Measurements on AgMg (Pm-3m) find a bulk modulus of 64.8 GPa (beta', single crystal, 350 K, from single-crystal elastic constants). Within PBE, B2 AgMg (Pm-3m) is found to have an incompressibility of 64 GPa. the cobalt silicide CoSi (Pnma, no. 62) was studied in PBE, where its average DOS within approximately ±0.4 eV of the Fermi level equals 0.495 states/eV per atom, its spin polarisation near the Fermi level equals -13.25 % and its max. atomic spin moment m_s equals 0.299 μ_B. Cd₃Ga₂SiO₈ (Cm, no. 8) was studied in LDA, where its CBM effective mass equals 0.20 m0. B3P2As (P3m1) was studied in PBEsol+D3(BJ), where its formation enthalpy equals -0.29 eV/atom. Within LDA, Ga₃P₂N (Cmc2₁, no. 36) ([001] axis strained uniaxially by +2.4%) is found to have a CBM effective mass of 0.12 m0. the cesium potassium tin chloride CsKSnCl₆ (F4̄3m, no. 216) ([001] axis strained uniaxially by -2.4%) was studied in PBE, where its D_calc equals 2.896 g/cm3, its avg. NN distance r_NN equals 2.745 Å, its shortest center-to-vertex distance in the Sn coordination polyhedron equals 2.467 Å, its longest Sn–X distance (X = first-shell neighbor) equals 2.480 Å and its mean transverse strain ε_trans equals 0.837 %. Within PBE+D3(BJ), TiNbS3Se (P3m1) is found to have a formation enthalpy of -1.19 eV/atom. Within r2SCAN, GaAl5P3As3 (P3m1) (-1% biaxial strain in the (0001) plane) is found to have a minimum optical phonon frequency ω_min at the Γ point (imaginary modes negative) of 51.63 cm⁻¹, an average high-frequency dielectric constant of 8.104, a direction-averaged n(0) of 2.847 and a signed birefringence (n_ε − n_ω) of 0.018.